[r2SCAN ΔSCF on r2SCAN+rVV10 geometries] bare Mo(110), surface Mo atom (bonded to H and 10 Mo, and to Al of the adsorbate; level with the adsorbate-free surface's top heavy atom) beside the adsorbed product of the step AlHMe2 → AlMe2* + H*, coverage 0.89 per nm² (remark: its lab check passed, but had no case like this; the product may have lower forms): Mo 3d5/2 binding energy (referenced to the Fermi level, calibrated to one measured line) = 227.60 eV, Mo 3d5/2 CLS relative to the substrate component = -0.29 eV, initial-state contribution to the substrate-referenced molybdenum 3d5/2 binding-energy shift = -0.23 eV, ΔBE_final(Mo 3d5/2) vs. substrate peak = -0.06 eV
[PBEsol ΔSCF on r2SCAN+rVV10 geometries] bare (111)-oriented palladium surface, Mo atom (in Cl4Mo; bonded to 4 Cl, and to 4 Pd of the surface) of the adsorbed product of the step MoCl5 → MoCl4* + Cl*, surface coverage 0.95 nm⁻² (remark: its lab check passed, but had no case like this; may be in another magnetic state; its calibration, in a metal, may not carry over; the product may have lower forms; less sure for a transition metal in a compound): Mo 3d5/2 binding energy (referenced to the Fermi level, calibrated to one measured line) = 228.61 eV